DFT results

With r²SCAN+rVV10, we obtain for PtCu2Al (Fm-3m) (remark: doubtful: it includes the strain energy of another functional's geometry) an enthalpy of formation of -0.37 eV/atom.

Calculations on Al3Ir (P6_3/mmc) with MS2 (remark: doubtful: it includes the strain energy of another functional's geometry) yield an enthalpy of formation of -0.62 eV/atom.

With r²SCAN, we obtain for PtCu (P-6m2) an enthalpy of formation of -0.16 eV/atom.

With GGA-PBEsol, we obtain for AlAsGa2P2 (I-4m2) an enthalpy of formation of -0.42 eV/atom.